Compound; Functional; net Bader charge of the adsorbate [e]; Δφ on adsorption at 1.16 nm² per adsorbate [eV]; Upper end of the adsorbate's harmonic vibrational spectrum [cm-1]
CHC(O)CHCO* on Rh(100); rev-vdW-DF2; -0.98; -0.16; 3071